Computed values

Within r2SCAN+rVV10, RbAlP2S7 (C2) is found to have an avg. Bader charge (Rb) of 0.86 e, an avg. Bader charge (Al) of 2.37 e, an avg. Bader charge (P) of 1.61 e and an avg. Bader charge (S) of -0.92 e.